Calculated properties

At the DFT-PBEsol level, HfTiAg10 in I4/mmm shows a B0 of 120 GPa.

At the DFT-PBEsol level, MgTl₂SiTe₂Se₂ in C2 shows a B0 of 26 GPa.

According to DFT-r2SCAN, Zr₆NbBi in Amm2 has a B0 of 98 GPa.

According to PET-OMat-S (machine-learned potential), RhCu₅ in C2/m has a B0 of 156 GPa.

At the DFT-PBEsol level, MgRuIn₂ in Cmcm shows a B0 of 88 GPa.

At the Stillinger-Weber (force field) level, Zn₂Cd₂SSeTe₂ in Amm2 shows a B0 of 60 GPa.

At the DFT-PBEsol level, CaAu₂GaAl in P4/nmm shows a B0 of 89 GPa.

At the PET-MAD-S 1.6 (machine-learned potential) level, SrGeF in R-3m shows a B0 of 60 GPa.